Relaxed structures from a DFT study of Sc on Hf's site next to Y on Zr's site in HfZrO4 (Pc); polar orthorhombic phase, Hf and Zr in alternate (001) planes

They can include metastable forms, forms that only their symmetry keeps from distorting, and reference structures, such as a clean host or a free molecule. Many lattices were held, and may come from another functional. Learned potentials proposed many of the starting structures, and made any amorphous part.

A supercell with the defect (23 Hf, 96 O, 1 Sc, 1 Y and 23 Zr atoms, charge -1, net moment 1 μB), relaxed in HSE06:
144
Lattice="-5.2731 -10.1022 5.0861 -5.25 5.0511 -10.1482 5.2808 -5.0511 -10.1641" pbc="T T T"
Zr -0.122 -1.196 -17.758
O -1.394 -4.883 -16.485
O -1.343 0.118 -16.436
O -0.706 -2.24 -15.958
Hf -2.434 -6.233 -15.224
Hf 0.202 -3.887 -15.231
Hf -2.428 -1.187 -15.216
O -3.812 -5.227 -13.966
O -1.172 -4.879 -13.964
O -3.806 -0.177 -13.948
O -1.183 0.182 -13.944
O -4.542 -7.923 -13.428
O -1.91 -7.231 -13.426
O -4.537 -2.867 -13.417
O 0.719 -2.878 -13.436
O -1.911 -2.19 -13.428
Zr -2.776 -8.913 -12.682
Zr -5.441 -6.224 -12.688
Zr -0.136 -6.24 -12.686
Zr -2.771 -3.875 -12.682
Zr 2.499 -3.864 -12.699
Zr -0.143 -1.188 -12.687
Zr -2.77 1.208 -12.665
O -4.018 -10.29 -11.413
O -1.396 -9.917 -11.412
O -4.014 -5.246 -11.398
O 1.241 -5.224 -11.449
O -1.395 -4.875 -11.409
O 3.867 -4.873 -11.435
O -4.03 -0.186 -11.391
O -1.399 0.183 -11.399
O -3.362 -7.902 -10.87
O -6.065 -7.315 -10.936
O -0.717 -7.249 -10.876
O -3.344 -2.856 -10.874
O 1.925 -2.853 -10.894
O -0.725 -2.201 -10.89
O -5.96 -2.175 -10.834
O -3.334 2.194 -10.838
Hf -2.44 -11.281 -10.158
Hf -5.096 -8.931 -10.158
Hf 2.827 -6.226 -10.158
Hf 0.191 -3.881 -10.157
Hf 0.188 -8.922 -10.146
Hf -2.45 -6.225 -10.146
Hf -5.068 -3.884 -10.148
Hf -2.443 -1.176 -10.143
Hf -5.076 1.178 -10.144
O -3.824 -10.287 -8.899
O -1.194 -9.925 -8.905
O 1.369 -5.309 -8.946
O -3.831 -5.234 -8.884
O -1.215 -4.852 -8.88
O 4.135 -4.938 -8.94
O -6.439 -4.835 -8.855
O -3.823 -0.18 -8.881
O -6.451 0.184 -8.874
O -1.189 0.192 -8.894
O -1.922 -12.278 -8.361
O -4.555 -7.916 -8.36
O 3.333 -7.235 -8.353
O 0.668 -2.82 -8.424
O 0.692 -7.947 -8.324
O -7.176 -7.227 -8.29
O -1.918 -7.226 -8.35
O -4.55 -2.871 -8.331
O -7.191 -2.169 -8.324
O -1.941 -2.159 -8.328
O -4.554 2.171 -8.34
Zr -0.144 -11.286 -7.625
Zr -2.788 -8.919 -7.631
Zr 2.487 -8.917 -7.61
Zr -5.426 -6.241 -7.599
Zr -0.14 -6.224 -7.614
Zr -8.049 -3.874 -7.602
Zr -2.782 -3.864 -7.61
Y 2.526 -3.858 -7.65
Zr -5.413 -1.188 -7.603
Zr -0.125 -1.169 -7.643
Zr -2.779 1.178 -7.608
O -4.046 -10.272 -6.352
O -1.399 -9.909 -6.358
O 1.229 -10.291 -6.339
O -9.302 -5.237 -6.312
O -4.042 -5.228 -6.325
O 1.202 -5.236 -6.287
O -6.672 -4.863 -6.315
O -1.421 -4.878 -6.313
O -4.037 -0.187 -6.332
O -1.41 0.159 -6.335
O -0.709 -12.307 -5.842
O -3.35 -7.907 -5.812
O 1.92 -7.908 -5.8
O -5.973 -7.237 -5.771
O -0.721 -7.243 -5.779
O -8.604 -2.858 -5.786
O -3.312 -2.856 -5.78
O -5.964 -2.197 -5.778
O -0.612 -2.223 -5.8
O -3.347 2.188 -5.798
O 1.778 -2.735 -5.708
Hf 0.192 -13.973 -5.075
Hf -2.433 -11.266 -5.097
Hf -5.078 -8.925 -5.073
Hf 0.188 -8.919 -5.084
Hf -2.461 -6.25 -5.058
Hf -7.706 -6.222 -5.053
Hf -5.075 -3.878 -5.062
Hf -2.441 -1.168 -5.065
Hf 0.128 -3.957 -5.015
O -3.827 -10.262 -3.84
O -1.196 -9.856 -3.832
O -9.067 -5.226 -3.795
O -3.823 -5.223 -3.802
O -6.445 -4.872 -3.8
O -1.212 -4.899 -3.78
O -3.813 -0.19 -3.824
O -1.195 0.176 -3.821
O -1.87 -12.174 -3.366
O -4.553 -7.909 -3.281
O -4.557 -2.87 -3.261
O -1.918 -2.193 -3.292
O -7.195 -7.227 -3.249
O -1.935 -7.221 -3.242
O 0.674 -2.913 -3.204
Zr -2.778 -8.933 -2.527
Zr -0.151 -6.258 -2.499
Zr -5.417 -6.242 -2.522
Zr -2.79 -3.865 -2.516
Zr -0.142 -1.185 -2.537
O -4.054 -10.245 -1.292
O -1.351 -9.861 -1.27
O -4.051 -5.229 -1.246
O -1.42 -4.868 -1.243
O -3.347 -7.899 -0.709
O -5.987 -7.257 -0.717
O -3.365 -2.852 -0.715
O -0.73 -2.208 -0.727
Hf -5.072 -8.939 0.007
Hf -2.457 -6.228 0.019
Sc -2.393 -11.16 0.068
O -3.859 -10.262 1.286
O -3.834 -5.225 1.267
O -4.561 -7.909 1.8
